ZnZr₂N (space group Cmcm) | r2SCAN | magnetic moment 0.0 μ_B/atom